Simulation summary

Task: estimate the PET-OMat-S (machine-learned potential) result for Zr2InGa (P4/mmm).
Answer: lowest zone-centre optic mode frequency (negative when imaginary) 90.30 cm-1

Q: What does DFT (PBEsol) give for Pd3Al (P63/mmc)?
A: The lowest zone-centre optic mode frequency (negative when imaginary) is -82.17 cm-1.

Q: What does r2SCAN+rVV10 give for NiS2 (P-3m1)?
A: The lowest zone-centre optic mode frequency (negative when imaginary) is 253.9 cm-1.

Task: estimate the hybrid DFT (HSE06) result for HfRuCuSi2 (I-4m2).
Answer: lowest zone-centre optic mode frequency (negative when imaginary) 116.0 cm-1

Q: What does r2SCAN+D3(BJ) give for C2F6O3 (P-1) (pressurized to 4.5 GPa)?
A: The lowest zone-centre optic mode frequency (negative when imaginary) is 57.09 cm-1.

Q: What does HSE06+D3 give for CO2 (P42/mnm) (pressurized to 2 GPa)?
A: The lowest zone-centre optic mode frequency (negative when imaginary) is 114.3 cm-1.

Q: What does DFT (PBEsol) give for SrNiGa3 (I4mm)?
A: The lowest zone-centre optic mode frequency (negative when imaginary) is 88.39 cm-1, the phonon-limited basal-plane resistivity at room temperature is 17.41 μΩ cm, the phonon contribution to the c-axis resistivity at room temperature is 20.95 μΩ cm, the electron-phonon coupling parameter is 0.477 and the 300 K electron mean free path is 6.685 nm.

Q: What does DFT (PBEsol) give for chalcostibite CuSbS2 (-2.4% equibiaxial strain in (001))?
A: The lowest zone-centre optic mode frequency (negative when imaginary) is 29.61 cm-1.

Task: estimate the MACE-MPA-0 (machine-learned potential) result for Pb6S3Se2Te (P3m1).
Answer: lowest zone-centre optic mode frequency (negative when imaginary) 16.89 cm-1

Q: What does PET-MAD-S 1.6 (machine-learned potential) give for KCaP (P4/nmm)?
A: The lowest zone-centre optic mode frequency (negative when imaginary) is 81.44 cm-1.

Task: estimate the HSEsol result for Ta2CrIr (P4/mmm) (pressurized to 16 GPa).
Answer: lowest zone-centre optic mode frequency (negative when imaginary) 122.7 cm-1

Task: estimate the MACE-MPA-0 (machine-learned potential) result for Ir2CuZn5 (I4/mmm).
Answer: lowest zone-centre optic mode frequency (negative when imaginary) 55.50 cm-1